Computed values

Formula & Symmetry & System & Functional & Remark & Result \\
\hline
NbWS$_3$Se & P3m1 & neutral vacancy on the S sublattice (site 1 of 3), supercell size: 24 atoms & GFN1-xTB (tight binding) & - & D(E) averaged from about 0.4 eV below to about 0.4 eV above E$_F$ 0.555 states/eV per atom \\
WMoN$_2$ & P6$_3$/mmc & - & PBE & - & D(E) averaged from about 0.4 eV below to about 0.4 eV above E$_F$ 0.420 states/eV per atom \\
Fe$_3$CoNi$_8$ & Pmmm & Au incorporated on the Ni sublattice (site 2 of 5), 6.25% Au doping & PBE & - & D(E) averaged from about 0.4 eV below to about 0.4 eV above E$_F$ 0.864 states/eV per atom; spin polarization ratio near the Fermi energy -61.88 %; net spin magnetization integrated over the cell 30.33 μB; maximum atom-resolved spin moment 2.920 μB \\
Ru$_2$Cu$_3$Al$_5$ & P4/mmm & - & PBE & doubtful & D(E) averaged from about 0.4 eV below to about 0.4 eV above E$_F$ 0.342 states/eV per atom \\